At the BEEF-vdW level, Mg4Nb4FeRu3Ni4 (P-43m) shows an electronic density of states near the Fermi level (within about 0.4 eV) of 0.818 states/eV per atom and an alloy formation enthalpy from the F-43m parent compounds MgNbRuNi and MgNbFeNi of 2.115 meV per atom. At the r2SCAN+SOC level, Ba2Ag2Cu2Se3S (Cm) (remark: doubtful) shows an effective mass of electrons of 0.49 m₀. At the TM level, Ba4C4BrCl (C2, #5) shows an alloy formation enthalpy from the C2/c parent compounds Ba2C2Br and Ba2C2Cl of 2.171 meV per atom. According to PBEsol, v_Se^× (site 2 of 2) in Cd4Se3Te (Amm2, #38) (32 atoms per supercell) has a theoretical largest energy gap near the Fermi level of 0.842 eV and a theoretical HOMO-LUMO energy gap ΔEHL of 0.842 eV. According to HSE06, Ga substituting for Zn (site 1 of 3) in HgZn2O3 (Fdd2) (1 in 8) has a theoretical HOMO-LUMO energy gap ΔEHL of 0.000 eV. According to HSE06, In5N2AsSb2 (Cm, #8) has a theoretical bandgap of 0.00 eV. At the r2SCAN+D3(BJ) level, Mo2TaSeS5 (Cm, #8) shows an electronic density of states near the Fermi level (within about 0.4 eV) of 0.294 states/eV per atom and an alloy formation enthalpy from the Cm parent compounds TaMo2Se6 and TaMo2S6 of -2.411 meV per atom. According to rev-vdW-DF2, Si6GeSn5 (Cm, #8) has an electronic density of states near the Fermi level (within about 0.4 eV) of 0.133 states/eV per atom. At the MACE-MPA-0 (machine-learned potential) level, Ni6TiSi4 (P-6m2) shows a single-crystal elastic constant C44 of 93.80 GPa, a Γ-point frequency of the computational cell's topmost phonon branch of 386.5 cm^-1, a Hill-averaged Poisson ratio of 0.322, a polycrystalline longitudinal sound velocity of 6.281 km/s, a polycrystalline transverse sound velocity of 3.216 km/s and a θD from elastic constants of 468.3 K. At the PBEsol level, Si_Cu^× in CuAuSi2 (P2/m, #10) (32 atoms per supercell) (remark: doubtful: the result may have an error that comes from the set-up or the analysis) shows a mean outward NN displacement Δr around the defect of 0.010 Å. According to r2SCAN, Pd6Fe16VMn (Fmmm, #69) (remark: doubtful) has an electronic density of states near the Fermi level (within about 0.4 eV) of 0.811 states/eV per atom, a spin polarisation of the electronic states near the Fermi level of -66.37 % and a max. atomic spin moment ms of 3.665 μB. According to r2SCAN+SOC, v_Sn^× (site 3 of 4) in Sn5Ga3Ba2 (P-4m2, #115) (supercell size: 30 atoms, reference: pure elements) (remark: doubtful: it includes the strain energy of another functional's geometry) has a formation energy of -0.08 eV. According to PBEsol, a CuRhIrBa(11-20) slab (R3m, #160) (t_film = 6.5 Å) has an electron work function of 3.58 eV. At the r2SCAN+SOC level, v_Ti^× (site 1 of 2) in Ti3Zr2N5 (Immm, #71) (50 atoms per supercell) shows an electronic density of states near the Fermi level (within about 0.4 eV) of 0.378 states/eV per atom. According to LDA, BiSc2SbTe6 (Pm, #6) (remark: doubtful) has an effective mass of electrons of 1.46 m₀. According to r2SCAN+rVV10, v_Ge^× in lutetium digermanate (C2/m, #12) (33 atoms per supercell) has a total spin magnetic moment of the cell of 4 μB and a max. atomic spin moment ms of 0.907 μB. At the rev-vdW-DF2 level, a sheet of TeP2O6F2 (P-3) (2 layers) shows an ionization energy of 7.74 eV. At the WC level, Mg2SiGeO6 (C2/m, #12) (remark: doubtful: it includes the strain energy of another functional's geometry) shows a formation energy of -2.37 eV per atom. At the r2SCAN+SOC level, P substituting for N (site 2 of 2) in Ta5CN4 (P-6m2) (1 in 16) shows a substitutional energy of 3.03 eV. According to r2SCAN+SOC, Al3Ni4Hf (R-3m, #166) has an electronic density of states near the Fermi level (within about 0.4 eV) of 0.503 states/eV per atom. At the PET-MAD-S 1.6 (machine-learned potential) level, v_Sc^× (15-fold site) in Ru12Sc2P7 (P-6, #174) (supercell size: 42 atoms, reference: pure elements) shows a formation energy of 4.92 eV. According to PBEsol, Al5Cu (Pmmm, #47) has a lowest optical-branch frequency at the BZ center (negative for an imaginary mode) of 99.24 cm^-1. At the PET-OMat-S (machine-learned potential) level, RhLaSi2 (P21/m, #11) shows a V/N of 19.3 Å³ per atom. At the HSE06 level, the (11-20) surface of Mn4ZnGaC2 (P-6m2) (7.1 Å film) (remark: doubtful) shows an electron work function of 3.98 eV.